1. Fr2NiCl4 [I4/mmm]: hybrid DFT (HSE06) largest magnitude of the magnetisation integrated over one Ni-centred atomic sphere 1.69 Bohr magnetons
2. L10 MnAl: DFT (r2SCAN) unsigned quadrupole coupling constant (QCC) of Al 2.78 MHz, frequency of the uppermost Al NQR line 0.834 MHz